Computed values

PBEsol on HSE06 geometries run on 4H-SiC (P63mc), F on C's site next to a vacancy of Si, 4H polytype, charge +2, spin 3/2, on the hexagonal site of Si and the quasi-cubic site of C, about Cs symmetry, nucleus: C with 4 Si at 1.88 to 1.89 Å, 2.91 Å from the atom with the most spin, mean of 2 alike (remark: a state with opposed spins is lower; not HSE06's ground state) finished: A_iso(¹³C) = 5.59 MHz, dipolar part of the ¹³C hyperfine interaction, (A∥ − A_iso)/2 = 1.71 MHz, ∫(ρ↑ − ρ↓) dV over the atom's Voronoi cell = 0.050 electrons